| Formula | Space group | System | Theory | E_strained − E_unstrained [meV per atom] | σ (uniaxial, tension positive) [GPa] |
|---|---|---|---|---|---|
| PbGeSeO6 | P312, trigonal | -1.5% uniaxial strain parallel to [0001] | DFT (r2SCAN) | 1.305 | -1.923 |